Simulation summary

Cd2GeSiP4 (I-4, no. 82); the RPA on the bulk modulus (on r2SCAN's orbitals); random phase approximation (RPA) bulk modulus B: 83.4 GPa
Al5O3N3 (Pmm2, no. 25); diffusion Monte Carlo on cohesion (with LDA's fixed nodes, against r2SCAN); diffusion Monte Carlo correction to the cohesive energy: 0.00 eV/atom